DFT results

rhombohedral Al2SrB2O7 [R32], neutral Al vacancy, 36-atom cell | DFT (PBEsol) | average displacement of first-nearest-neighbor atoms away from the defect site 0.239 Å | maximum host-atom displacement 0.898 Å
trigonal RuMoP [P31m], neutral P vacancy (9-fold site), 27-atom cell | DFT (PBE) | average displacement of first-nearest-neighbor atoms away from the defect site -0.123 Å | maximum host-atom displacement 0.381 Å
rhombohedral HgCdSTe [R3m], neutral Hg vacancy, 28-atom cell | DFT (PBEsol) | average displacement of first-nearest-neighbor atoms away from the defect site -0.059 Å | maximum host-atom displacement 0.316 Å
Y2ScAlN4 [P2/m], neutral Al vacancy, 32-atom cell | DFT (PBE) | average displacement of first-nearest-neighbor atoms away from the defect site 0.186 Å | maximum host-atom displacement 0.195 Å
rhombohedral InGaAsBi [R3m], neutral As vacancy, 28-atom cell | DFT (PBEsol) | average displacement of first-nearest-neighbor atoms away from the defect site -0.555 Å | maximum host-atom displacement 1.622 Å
trigonal GaAl2P2As [P3m1], neutral Ga vacancy, 24-atom cell | DFT (PBE) | average displacement of first-nearest-neighbor atoms away from the defect site -0.171 Å | maximum host-atom displacement 0.199 Å
cubic Cr4AlCuS8 [F-43m], neutral S vacancy (next to 1 Al and 3 Cr), 28-atom cell | DFT (PBE) | average displacement of first-nearest-neighbor atoms away from the defect site -0.078 Å | maximum host-atom displacement 0.364 Å
monoclinic SnSi5C6 [Cm], neutral Si on the C site (site 1 of 6), 24-atom cell | r2SCAN meta-GGA | average displacement of first-nearest-neighbor atoms away from the defect site 0.212 Å | maximum host-atom displacement 0.287 Å